{"formula": "SrMg7P", "sg": "I4mm", "xc": "r²SCAN, for the best-conducting or the mean polarisation", "lowest plasmon energy for the electric field along the most conductive direction or averaged over directions [eV]": 11.90}
{"formula": "KAg3O4", "sg": "No. 223", "xc": "DFT-r2SCAN", "rms Fermi velocity [10⁵ m/s]": 3.15}
{"formula": "Na5Y4Si4O16F", "sg": "No. 82", "xc": "DFT-HSE06", "computed minimum direct energy gap [eV]": 6.73}
{"formula": "CsInH4", "sg": "No. 121", "xc": "r²SCAN+rVV10", "ΔE_f [eV per atom]": -0.12}
{"formula": "CaGaAlS4", "sg": "No. 82", "xc": "r²SCAN, for one domain at 0 K", "absolute c-axis piezoelectric strain coefficient d_33 [pC/N]": 0.0}
{"formula": "zirconium diphosphide (ZrP2)", "sg": "No. 62", "xc": "r²SCAN+rVV10, from the Fermi surface", "mean plasma frequency [eV]": 2.28}
{"formula": "Zr2BeSi3", "sg": "No. 187", "xc": "DFT-r2SCAN", "V/N [Å^3/atom]": 15.5}
{"formula": "LiTlTeO3", "sg": "No. 160", "xc": "DFT-r2SCAN", "V/N [Å^3/atom]": 18.3}
{"formula": "K2SnSe3", "sg": "P21/c", "xc": "the Bethe-Salpeter equation (on r²SCAN's bands)", "BSE binding energy of the lowest singlet exciton [eV]": 0.466, "energy of the first bright exciton relative to the lowest singlet exciton [meV]": 0.000, "energy difference ΔE between the first non-dark singlet state and the lowest singlet state [meV]": 0.000, "energy of the lowest singlet exciton relative to the lowest triplet [meV]": 284.4}
{"formula": "β-antimony dioxide", "xc": "r²SCAN+rVV10", "ΔE_f [eV per atom]": -1.57, "measured": "Sb2O4 (phase not stated): formation enthalpy = -907.5 kJ/mol, or -1.568 eV/atom (298 K)"}
{"formula": "Zn6GeO8", "sg": "No. 225", "xc": "DFT-r2SCAN", "V/N [Å^3/atom]": 10.2}
{"formula": "tellurium(IV) oxide (TeO2)", "sg": "No. 62", "xc": "r²SCAN+rVV10", "ρ [g cm⁻³]": 6.20, "E_compound − E_competing phases [meV atom⁻¹]": 30, "cohesive energy [eV per atom]": 3.82, "measured": "TeO2 (P41212): cohesive energy = 3.57 eV per atom (heats of formation); TeO2 (α (paratellurite), P41212): density = 6 g/cm³ (single crystal)"}
{"formula": "CuMgAuO4", "sg": "No. 74", "xc": "DFT-r2SCAN", "ΔE_f [eV per atom]": -1.04}
{"formula": "RbGe3As3", "sg": "No. 62", "xc": "r²SCAN+rVV10", "computed band gap [eV]": 0.93}
{"formula": "Li2PdP", "sg": "No. 216", "xc": "r²SCAN with the coupling to phonons", "r2SCAN Sommerfeld coefficient [mJ/(mol K²)]": 6.17}
{"formula": "Sc(CN2)F", "sg": "No. 47", "xc": "DFT-r2SCAN", "magnetization M [μ_B/atom]": 0.00}
{"formula": "Bi2BrCl7", "sg": "P1", "xc": "r²SCAN+rVV10", "ΔE_f [eV per atom]": -0.95}
{"formula": "LaReN3", "sg": "No. 221", "xc": "r²SCAN+rVV10", "ΔE_f [eV per atom]": -1.01}
{"formula": "Cs2BrClF2", "sg": "Cmmm", "xc": "DFT-r2SCAN", "optical dielectric constant calculated with r2SCAN": 2.69}
{"formula": "TiAl4C4", "sg": "No. 87", "xc": "DFT-r2SCAN", "maximum local moment m_max [Bohr magnetons]": 0.29, "μ_0M_s [T]": 0.00, "abs((N_↑ − N_↓)/(N_↑ + N_↓)) at E_F [%]": 0.0, "energy of the lowest non-ferromagnetic order relative to the ferromagnetic state [meV per magnetic atom]": -16}
{"formula": "La3BBi", "sg": "No. 221", "xc": "DFT-r2SCAN", "magnetization M [μ_B/atom]": 0.00}
{"formula": "ThCl4", "sg": "I41/amd", "case": "compare: structure", "xc": "DFT-PBE", "electronic band gap at the PBE level [eV]": 3.69}
{"formula": "KFeSe2", "sg": "No. 15", "xc": "DFT-r2SCAN", "effective mass of electrons [m_0]": 5.03}
{"formula": "MgZrS2", "sg": "No. 123", "xc": "DFT-r2SCAN", "ρ [g cm⁻³]": 4.13, "E_compound − E_competing phases [meV atom⁻¹]": 282, "cohesive energy [eV per atom]": 4.81, "DOS at the Fermi level [per eV per atom]": 0.34}